DFT results

RuPdFe2Nb12 (#202) by LDA (remark: doubtful: it includes the strain energy of another functional's geometry) → mixing energy relative to Nb6FeRu and Nb6FePd in the Pm-3 structure -5.938 meV per atom